| crystal | symmetry | case | method | result |
|---|---|---|---|---|
| hcp Ni | P63/mmc | at 300 K | DFT (r2SCAN) | percentage ratio of third-order to harmonic forces under classical thermal sampling 18; percentage contribution of four-phonon processes to the scattering of heat-carrying phonons 17; coherence contribution to lattice thermal conductivity in percent 0.00 |
| Ag2Sc2TiS6 | P-31m | - | DFT (r2SCAN) | single-axis rms displacement u_rms (Ag, 298 K) 0.186 Å; single-axis rms displacement u_rms (Sc, 298 K) 0.093 Å; single-axis rms displacement u_rms (Ti, 298 K) 0.105 Å; single-axis rms displacement u_rms (S, 298 K) 0.092 Å |